DFT results

[r2SCAN+SOC] RhAuIn4 (P4/mmm), (101) surface, 3.7 Å film (remark: doubtful: it includes the strain energy of another functional's geometry): surface formation energy = 0.75 J m-2
[PBEsol] TaMo6 (R-3m), (0001) surface, 12.7 Å film: surface formation energy = 3.59 J m-2